compound	space group	method	C13 [GPa]	C33 [GPa]	C44 [GPa]	Poisson's ratio from the Hill-averaged bulk and shear moduli	Vickers hardness (empirical model) [GPa]	v_L (polycrystal) [km s⁻¹]
GeSi₇	I-42m, #121	DFT-PBE	54.14	147.6	73.08	0.211	9.227	7.877